Simulation summary

Formula	Symmetry	Case	Theory	Result
rhombohedral Hf2MnCo3	R-3m, no. 166	-1% isotropic strain within the (0001) plane	PBEsol+DMFT	long-time d-shell moment in the paramagnet (maximum over sites) 1.570 μB; largest instantaneous d-shell magnetic moment 2.450 μB; quasi-particle mass in units of the bare band mass 2.201
WNbO4	I41md	on the lattice of WVO4	PBEsol+DMFT	long-time d-shell moment in the paramagnet (maximum over sites) 0.028 μB; largest instantaneous d-shell magnetic moment 1.435 μB; quasi-particle mass in units of the bare band mass 1.039
orthorhombic Fe5Co6Ga	Cmmm, no. 65	-	PBEsol+DMFT	long-time d-shell moment in the paramagnet (maximum over sites) 2.429 μB; largest instantaneous d-shell magnetic moment 2.684 μB
hexagonal Ru9Pt	P-6m2, no. 187	-	PBEsol+DMFT	long-time d-shell moment in the paramagnet (maximum over sites) 0.112 μB; largest instantaneous d-shell magnetic moment 1.591 μB; quasi-particle mass in units of the bare band mass 1.162
monoclinic Rh2Ni	C2/m, no. 12	-	PBEsol+DMFT	long-time d-shell moment in the paramagnet (maximum over sites) 0.274 μB; largest instantaneous d-shell magnetic moment 1.302 μB; quasi-particle mass in units of the bare band mass 1.549
cubic Cu5O8	F-43m, no. 216	-	PBEsol+DMFT	long-time d-shell moment in the paramagnet (maximum over sites) 0.374 μB; largest instantaneous d-shell magnetic moment 1.013 μB; quasi-particle mass in units of the bare band mass 1.641
FeCoSi	P63/mmc	-	PBEsol+DMFT	long-time d-shell moment in the paramagnet (maximum over sites) 1.558 μB; largest instantaneous d-shell magnetic moment 2.176 μB; quasi-particle mass in units of the bare band mass 3.083
Cr4AlN3	P63/mmc	on the lattice of Ti4AlN3	PBEsol+DMFT	long-time d-shell moment in the paramagnet (maximum over sites) 2.900 μB; largest instantaneous d-shell magnetic moment 3.144 μB
tetragonal Hf3VRh4	I4/mmm, no. 139	-	PBEsol+DMFT	long-time d-shell moment in the paramagnet (maximum over sites) 2.515 μB; largest instantaneous d-shell magnetic moment 2.863 μB
cubic Y2V2O7	Fd-3m, no. 227	pressurized to 3 GPa	PBEsol+DMFT	long-time d-shell moment in the paramagnet (maximum over sites) 0.983 μB; largest instantaneous d-shell magnetic moment 1.521 μB
hexagonal CsVCl3	P63/mmc, no. 194	+0.5% isotropic strain within the (0001) plane	PBEsol+DMFT	long-time d-shell moment in the paramagnet (maximum over sites) 2.914 μB; largest instantaneous d-shell magnetic moment 3.005 μB
Fe5Ga	P4/mmm	on the lattice of Fe5Si	PBEsol+DMFT	long-time d-shell moment in the paramagnet (maximum over sites) 2.003 μB; largest instantaneous d-shell magnetic moment 2.448 μB
trigonal MgLaNi2Ga2	P-3m1, no. 164	-	PBEsol+DMFT	long-time d-shell moment in the paramagnet (maximum over sites) 0.054 μB; largest instantaneous d-shell magnetic moment 0.967 μB; quasi-particle mass in units of the bare band mass 1.147
SrFeN2	Cmce	-	PBEsol+DMFT	long-time d-shell moment in the paramagnet (maximum over sites) 0.650 μB; largest instantaneous d-shell magnetic moment 1.974 μB; quasi-particle mass in units of the bare band mass 1.614
monoclinic IrMn3Ag2	Pm, no. 6	-3% isotropic strain within the (001) plane	PBEsol+DMFT	long-time d-shell moment in the paramagnet (maximum over sites) 3.670 μB; largest instantaneous d-shell magnetic moment 3.800 μB
monoclinic MoMnBr5	C2/c, no. 15	-	PBEsol+DMFT	long-time d-shell moment in the paramagnet (maximum over sites) 4.848 μB; largest instantaneous d-shell magnetic moment 4.864 μB
tetragonal NbCrF6	P4/mmm, no. 123	constrained to the NbMoF6 lattice	PBEsol+DMFT	long-time d-shell moment in the paramagnet (maximum over sites) 3.918 μB; largest instantaneous d-shell magnetic moment 3.947 μB
Ta2RhAuCo2Cd2	P-4m2	+1% biaxial strain in the (110) plane	PBEsol+DMFT	long-time d-shell moment in the paramagnet (maximum over sites) 0.790 μB; largest instantaneous d-shell magnetic moment 1.546 μB; quasi-particle mass in units of the bare band mass 1.875
orthorhombic Sr2Ni4GeP3	Amm2, no. 38	-	PBEsol+DMFT	long-time d-shell moment in the paramagnet (maximum over sites) 0.051 μB; largest instantaneous d-shell magnetic moment 0.983 μB; quasi-particle mass in units of the bare band mass 1.188
Fe6PtPd	C2/m	P4/mmm order	PBEsol+DMFT	long-time d-shell moment in the paramagnet (maximum over sites) 2.063 μB; largest instantaneous d-shell magnetic moment 2.528 μB
orthorhombic Fe5Pt4Ni	Pmmm, no. 47	-	PBEsol+DMFT	long-time d-shell moment in the paramagnet (maximum over sites) 2.489 μB; largest instantaneous d-shell magnetic moment 2.752 μB
orthorhombic Mn2N	Pnnm, no. 58	+1% isotropic strain within the (001) plane	PBEsol+DMFT	long-time d-shell moment in the paramagnet (maximum over sites) 2.898 μB; largest instantaneous d-shell magnetic moment 3.279 μB
Zn2CrS4	Fmm2	-	PBEsol+DMFT	long-time d-shell moment in the paramagnet (maximum over sites) 2.069 μB; largest instantaneous d-shell magnetic moment 2.525 μB
tetragonal Pb2VO4	I4/mmm, no. 139	constrained to the Ba2VO4 lattice	PBEsol+DMFT	long-time d-shell moment in the paramagnet (maximum over sites) 0.769 μB; largest instantaneous d-shell magnetic moment 1.583 μB; quasi-particle mass in units of the bare band mass 2.139
Mn6ZnSn	Pm	at 8 GPa	PBEsol+DMFT	long-time d-shell moment in the paramagnet (maximum over sites) 1.782 μB; largest instantaneous d-shell magnetic moment 2.567 μB
tetragonal Mg2HfZrRh2Ga2	P-4m2, no. 115	ordering with P-4m2 symmetry, 67% of pairs unlike	PBEsol+DMFT	long-time d-shell moment in the paramagnet (maximum over sites) 0.064 μB; largest instantaneous d-shell magnetic moment 1.174 μB; quasi-particle mass in units of the bare band mass 1.053
orthorhombic MnRhNiIn	Pmmm, no. 47	-	PBEsol+DMFT	long-time d-shell moment in the paramagnet (maximum over sites) 3.827 μB; largest instantaneous d-shell magnetic moment 3.935 μB
BaGd2NiO5	Immm	-	PBEsol+DMFT	long-time d-shell moment in the paramagnet (maximum over sites) 1.834 μB; largest instantaneous d-shell magnetic moment 1.887 μB
Ta2CrFeRu2	C2/m	+1.5% uniaxial strain along [100]	PBEsol+DMFT	long-time d-shell moment in the paramagnet (maximum over sites) 0.961 μB; largest instantaneous d-shell magnetic moment 2.069 μB; quasi-particle mass in units of the bare band mass 1.548
Hf5Ti2N3	R-3m	-	PBEsol+DMFT	long-time d-shell moment in the paramagnet (maximum over sites) 0.191 μB; largest instantaneous d-shell magnetic moment 1.601 μB; quasi-particle mass in units of the bare band mass 1.142
hexagonal Ni7Pb	P-6m2, no. 187	-	PBEsol+DMFT	long-time d-shell moment in the paramagnet (maximum over sites) 0.357 μB; largest instantaneous d-shell magnetic moment 1.046 μB; quasi-particle mass in units of the bare band mass 2.142
VTaFe4	F-43m	-	PBEsol+DMFT	long-time d-shell moment in the paramagnet (maximum over sites) 0.814 μB; largest instantaneous d-shell magnetic moment 2.055 μB; quasi-particle mass in units of the bare band mass 2.029